{"formula": "Hg2SeS", "sg": "P3m1", "xc": "r²SCAN+rVV10", "11 component of the elastic stiffness tensor in Voigt notation [GPa]": 73.9, "12 component of the elastic stiffness tensor in Voigt notation [GPa]": 50.7, "13 component of the elastic stiffness tensor in Voigt notation [GPa]": 42.9, "33 component of the elastic stiffness tensor in Voigt notation [GPa]": 87.7, "44 component of the elastic stiffness tensor in Voigt notation [GPa]": 9.9, "14 component of the elastic stiffness tensor in Voigt notation [GPa]": -1.2}
{"formula": "Mg3Sn2", "sg": "R-3c", "xc": "r²SCAN", "11 component of the elastic stiffness tensor in Voigt notation [GPa]": 99.0, "12 component of the elastic stiffness tensor in Voigt notation [GPa]": 27.6, "13 component of the elastic stiffness tensor in Voigt notation [GPa]": 21.4, "33 component of the elastic stiffness tensor in Voigt notation [GPa]": 87.1, "44 component of the elastic stiffness tensor in Voigt notation [GPa]": 4.4, "14 component of the elastic stiffness tensor in Voigt notation [GPa]": 0.4}
{"formula": "Ag3AuTe2", "sg": "P-1", "xc": "r²SCAN+rVV10", "45 component of the elastic stiffness tensor in Voigt notation [GPa]": 0.8, "46 component of the elastic stiffness tensor in Voigt notation [GPa]": -0.3, "56 component of the elastic stiffness tensor in Voigt notation [GPa]": -0.2}
{"formula": "Mg2RhGa", "sg": "P63/mmc", "xc": "r²SCAN", "11 component of the elastic stiffness tensor in Voigt notation [GPa]": 165, "12 component of the elastic stiffness tensor in Voigt notation [GPa]": 91.9, "13 component of the elastic stiffness tensor in Voigt notation [GPa]": 57.4, "33 component of the elastic stiffness tensor in Voigt notation [GPa]": 101, "44 component of the elastic stiffness tensor in Voigt notation [GPa]": 37.1}
{"formula": "SnV2O7", "sg": "Pa-3", "xc": "r²SCAN", "11 component of the elastic stiffness tensor in Voigt notation [GPa]": 129, "12 component of the elastic stiffness tensor in Voigt notation [GPa]": 36.6, "44 component of the elastic stiffness tensor in Voigt notation [GPa]": 24.8}
{"formula": "SrMg2IrGa", "sg": "P4/mmm", "xc": "r²SCAN", "11 component of the elastic stiffness tensor in Voigt notation [GPa]": 160, "12 component of the elastic stiffness tensor in Voigt notation [GPa]": 2.5, "13 component of the elastic stiffness tensor in Voigt notation [GPa]": 8.2, "33 component of the elastic stiffness tensor in Voigt notation [GPa]": 224, "44 component of the elastic stiffness tensor in Voigt notation [GPa]": 9.0, "66 component of the elastic stiffness tensor in Voigt notation [GPa]": 5.5}
{"formula": "La3Ga2Al4", "sg": "C2/m", "xc": "r²SCAN", "46 component of the elastic stiffness tensor in Voigt notation [GPa]": -2.4}
{"formula": "Sc4PdCu2Ga", "sg": "R-3m", "xc": "r²SCAN", "11 component of the elastic stiffness tensor in Voigt notation [GPa]": 162, "12 component of the elastic stiffness tensor in Voigt notation [GPa]": 74.7, "13 component of the elastic stiffness tensor in Voigt notation [GPa]": 60.2, "33 component of the elastic stiffness tensor in Voigt notation [GPa]": 178, "44 component of the elastic stiffness tensor in Voigt notation [GPa]": 41.7, "14 component of the elastic stiffness tensor in Voigt notation [GPa]": -14.3}
{"formula": "Fe3Al3Si2", "sg": "P-1", "xc": "r²SCAN", "11 component of the elastic stiffness tensor in Voigt notation [GPa]": 261, "12 component of the elastic stiffness tensor in Voigt notation [GPa]": 100, "13 component of the elastic stiffness tensor in Voigt notation [GPa]": 72.7, "22 component of the elastic stiffness tensor in Voigt notation [GPa]": 271, "23 component of the elastic stiffness tensor in Voigt notation [GPa]": 81.8, "33 component of the elastic stiffness tensor in Voigt notation [GPa]": 305}
{"formula": "Sr4Cu3In", "sg": "Pmm2", "xc": "r²SCAN", "11 component of the elastic stiffness tensor in Voigt notation [GPa]": 37.7, "12 component of the elastic stiffness tensor in Voigt notation [GPa]": 21.0, "13 component of the elastic stiffness tensor in Voigt notation [GPa]": 24.5, "22 component of the elastic stiffness tensor in Voigt notation [GPa]": 50.5, "23 component of the elastic stiffness tensor in Voigt notation [GPa]": 21.6, "33 component of the elastic stiffness tensor in Voigt notation [GPa]": 31.7}
{"formula": "Ag2GaBS4", "sg": "I-4", "xc": "r²SCAN", "16 component of the elastic stiffness tensor in Voigt notation [GPa]": 0.4}
{"formula": "AgSnSe2", "sg": "R-3m", "xc": "r²SCAN", "11 component of the elastic stiffness tensor in Voigt notation [GPa]": 107, "12 component of the elastic stiffness tensor in Voigt notation [GPa]": 46.7, "13 component of the elastic stiffness tensor in Voigt notation [GPa]": 51.4, "33 component of the elastic stiffness tensor in Voigt notation [GPa]": 91.6, "44 component of the elastic stiffness tensor in Voigt notation [GPa]": 30.9, "14 component of the elastic stiffness tensor in Voigt notation [GPa]": 8.0}
{"formula": "HfZr3Sn2", "sg": "P-4m2", "xc": "r²SCAN", "11 component of the elastic stiffness tensor in Voigt notation [GPa]": 125, "12 component of the elastic stiffness tensor in Voigt notation [GPa]": 103, "13 component of the elastic stiffness tensor in Voigt notation [GPa]": 77.1, "33 component of the elastic stiffness tensor in Voigt notation [GPa]": 215, "44 component of the elastic stiffness tensor in Voigt notation [GPa]": 44.9, "66 component of the elastic stiffness tensor in Voigt notation [GPa]": 72.4}
{"formula": "YbTaO4", "sg": "C2/c", "xc": "r²SCAN", "46 component of the elastic stiffness tensor in Voigt notation [GPa]": -6.3}
{"formula": "AIS", "sg": "R-3m", "xc": "r²SCAN", "11 component of the elastic stiffness tensor in Voigt notation [GPa]": 81.7, "12 component of the elastic stiffness tensor in Voigt notation [GPa]": 33.5, "13 component of the elastic stiffness tensor in Voigt notation [GPa]": 43.3, "33 component of the elastic stiffness tensor in Voigt notation [GPa]": 209, "44 component of the elastic stiffness tensor in Voigt notation [GPa]": 0.8, "14 component of the elastic stiffness tensor in Voigt notation [GPa]": 4.7}
{"formula": "Sc4Co2PdZn", "sg": "R-3m", "xc": "r²SCAN", "11 component of the elastic stiffness tensor in Voigt notation [GPa]": 168, "12 component of the elastic stiffness tensor in Voigt notation [GPa]": 64.9, "13 component of the elastic stiffness tensor in Voigt notation [GPa]": 59.7, "33 component of the elastic stiffness tensor in Voigt notation [GPa]": 174, "44 component of the elastic stiffness tensor in Voigt notation [GPa]": 52.0, "14 component of the elastic stiffness tensor in Voigt notation [GPa]": -3.0}
{"formula": "CaTeO4", "sg": "P21/c", "xc": "r²SCAN", "44 component of the elastic stiffness tensor in Voigt notation [GPa]": 122, "55 component of the elastic stiffness tensor in Voigt notation [GPa]": 61.3, "66 component of the elastic stiffness tensor in Voigt notation [GPa]": 115, "15 component of the elastic stiffness tensor in Voigt notation [GPa]": 51.8, "25 component of the elastic stiffness tensor in Voigt notation [GPa]": -12.9, "35 component of the elastic stiffness tensor in Voigt notation [GPa]": 22.8}
{"formula": "Mg2TiRh4Ga", "sg": "P4/mmm", "xc": "r²SCAN", "11 component of the elastic stiffness tensor in Voigt notation [GPa]": 296, "12 component of the elastic stiffness tensor in Voigt notation [GPa]": 112, "13 component of the elastic stiffness tensor in Voigt notation [GPa]": 119, "33 component of the elastic stiffness tensor in Voigt notation [GPa]": 290, "44 component of the elastic stiffness tensor in Voigt notation [GPa]": 84.6, "66 component of the elastic stiffness tensor in Voigt notation [GPa]": 93.7}
{"formula": "neodymium hexaboride", "sg": "Pm-3m", "xc": "r²SCAN", "11 component of the elastic stiffness tensor in Voigt notation [GPa]": 485, "12 component of the elastic stiffness tensor in Voigt notation [GPa]": 30.1, "44 component of the elastic stiffness tensor in Voigt notation [GPa]": 74.3, "measured": "C11 469 GPa (single crystal, 200 K, ultrasonic), C12 73 GPa (single crystal, 200 K, ultrasonic), C44 59 GPa (single crystal, 200 K, ultrasonic)"}
{"formula": "Y2Ni4GeP3", "sg": "P-4m2", "xc": "r²SCAN", "11 component of the elastic stiffness tensor in Voigt notation [GPa]": 214, "12 component of the elastic stiffness tensor in Voigt notation [GPa]": 104, "13 component of the elastic stiffness tensor in Voigt notation [GPa]": 125, "33 component of the elastic stiffness tensor in Voigt notation [GPa]": 216, "44 component of the elastic stiffness tensor in Voigt notation [GPa]": 71.7, "66 component of the elastic stiffness tensor in Voigt notation [GPa]": 64.0}
{"formula": "Ca5Sb4", "sg": "Cmce", "xc": "r²SCAN+rVV10", "44 component of the elastic stiffness tensor in Voigt notation [GPa]": 17.8, "55 component of the elastic stiffness tensor in Voigt notation [GPa]": 29.1, "66 component of the elastic stiffness tensor in Voigt notation [GPa]": 10.7}
{"formula": "Y3Ru", "sg": "Pnma", "xc": "r²SCAN", "44 component of the elastic stiffness tensor in Voigt notation [GPa]": 22.6, "55 component of the elastic stiffness tensor in Voigt notation [GPa]": 36.8, "66 component of the elastic stiffness tensor in Voigt notation [GPa]": 31.8}
{"formula": "Ba5SrSb4", "sg": "C2/m", "xc": "r²SCAN+rVV10", "44 component of the elastic stiffness tensor in Voigt notation [GPa]": 10.1, "55 component of the elastic stiffness tensor in Voigt notation [GPa]": 9.5, "66 component of the elastic stiffness tensor in Voigt notation [GPa]": 16.1, "15 component of the elastic stiffness tensor in Voigt notation [GPa]": 1.8, "25 component of the elastic stiffness tensor in Voigt notation [GPa]": -0.8, "35 component of the elastic stiffness tensor in Voigt notation [GPa]": 1.1}
{"formula": "MnCoRuAl", "sg": "F-43m", "xc": "r²SCAN", "11 component of the elastic stiffness tensor in Voigt notation [GPa]": 279, "12 component of the elastic stiffness tensor in Voigt notation [GPa]": 132, "44 component of the elastic stiffness tensor in Voigt notation [GPa]": 150}